According to r2SCAN, the (100) surface of ZnGaSnSb3 [Imm2] (8.8 Å film) has a work function Φ of 4.69 eV.
According to rMS-RPBEl, the (10-10) surface of Y3CoAl3Sn2 [P-62m] (6.2 Å film) has a work function Φ of 3.52 eV.
According to r2SCAN, the (010) surface of SrPd2Al [Pmmn] (3.4 Å film) has a work function Φ of 4.14 eV.
At the HSE06 level, a (10-10)-oriented film of TaCrGe (thickness: approx. 12 Å, indexing: ordered cell, substitution: Zr for outermost Ta) (remark: doubtful) shows a work function Φ of 3.86 eV.
At the HSE06 level, a (001)-oriented film of LaPdGe2 (approx. thickness 9 Å, Y instead of the outermost La) shows a work function Φ of 4.26 eV.
According to r2SCAN+SOC, tetragonal Nb2MoZn(1 1 0) [P4/mmm] (9.2 Å thick) has a work function Φ of 4.70 eV.
At the PBEsol level, the (100) surface of Au3Ag2In2 [C2/m] (17.7 Å film) shows a work function Φ of 4.40 eV.
According to r2SCAN, the (110) surface of HfZr3CN3 [P4mm] (11.4 Å film) has a work function Φ of 2.35 eV.
At the PBEsol level, hexagonal UOs2(10-10) [P6_3/mmc] (9.3 Å thick) shows a work function Φ of 4.11 eV.
According to r2SCAN+rVV10, rhombohedral BaPdNiZn(11-20) [R3m] (6.5 Å thick) has a work function Φ of 3.19 eV.
According to HSE06, a (100)-oriented film of Hf2IrCo2 (thickness: approx. 10 Å, indexing: ordered cell, substitution: Fe for outermost Co) (remark: doubtful) has a work function Φ of 3.39 eV.
At the SCAN level, monoclinic IrN2(0 0 1) [P2_1/c] (6.9 Å thick) shows a work function Φ of 4.73 eV.
At the r2SCAN level, monoclinic W4Mo3(0 0 1) [C2/m] (10.4 Å thick) shows a work function Φ of 4.09 eV.
According to vdW-DF-cx, a (110)-oriented film of ordered Zr0.5Ti0.5Pd (thickness: approx. 13 Å, indexing: ordered cell, substitution: Pt for outermost Pd) has a work function Φ of 3.45 eV.
According to PBEsol, tetragonal NbAu2Zn3(1 0 1) [P4/mmm] (11.1 Å thick) has a work function Φ of 4.77 eV.
According to r2SCAN, trigonal NbW2(10-10) [P-3m1] (15.6 Å thick) has a work function Φ of 4.19 eV.
According to HSE06, tetragonal TiAg4(1 0 0) [I4/m] (6.4 Å thick) has a work function Φ of 4.24 eV.
At the r2SCAN level, a neutral S vacancy (site 2 of 3) in a sheet of V2Sn2S3Se5 (36-atom cell) shows a work function Φ of 5.59 eV.
According to PBEsol, monoclinic SrAgO2(1 1 0) [C2/m] (8.6 Å thick) has a work function Φ of 5.71 eV.
At the rev-vdW-DF2 level, the (100) surface of Ca3RhCu [Pmmn] (12.6 Å film) shows a work function Φ of 3.06 eV.
According to HSE06, orthorhombic TaPt2Pd(0 0 1) [Pmmn] (14.5 Å thick) has a work function Φ of 5.13 eV.
At the HSE06 level, a (110)-oriented film of Hf3RhCu2 (around 9 Å thick, {110} surface in the parent cubic setting, substitutional Ni on the outermost Cu sites) shows a work function Φ of 4.02 eV.
At the HSE06 level, monoclinic BaPt2GeBi(1 0 0) [P2_1/m] (9.5 Å thick) shows a work function Φ of 3.46 eV.
According to LDA, a sheet of ZrSeTe [P63mc] (3 layers) (remark: doubtful) has a work function Φ of 5.21 eV.